Simulation summary

LDA on r²SCAN+rVV10 geometries gives a polar o-phase (Pca21) Hf0.5Zr0.5O2 (100) film with 6 layers of metal ions and vacuum on both sides (polar axis c, Hf and Zr in alternate planes, 1×2 cell, bare, doped with 1 Ti for Hf per 51 Å² cell, dopants in the outermost cation layer at the face with the lower vacuum level before doping) (remark: not checked against measurements) a solution energy relative to rutile TiO2 and monoclinic HfO2 of -0.813 eV per Ti and a change with doping in E_vac(high) − E_vac(low), with high and low denoting the faces as ranked before doping of -0.76 eV.

r²SCAN+rVV10 gives a free-standing (101) film of 6 cation layers cut from tetragonal (P42/nmc) ZrO2 (indexed on a 3.6 × 3.6 × 5.2 Å cell, bare, doped with 1 Ti for Zr per 45 Å² cell, dopants in the second cation layer) (remark: not checked against measurements) a solution energy relative to rutile TiO2 and monoclinic ZrO2 of 0.185 eV per Ti and a change in the vacuum level difference across the slab relative to the undoped slab (surface closer to the dopants minus surface farther away) of 0.00 eV.

r²SCAN+rVV10 gives a polar o-phase (Pca21) HfO2 (001) film with 6 layers of metal ions and vacuum on both sides (polar axis ∥ c, per 1×2 cell (52 Å²): 2 adsorbed OH⁻ (+P face), 2 adsorbed H⁺ (−P face), 1 Ti_Hf (outermost cation layer, −P face)) (remark: not checked against measurements) a solution energy relative to rutile TiO2 and monoclinic HfO2 of -0.401 eV per Ti.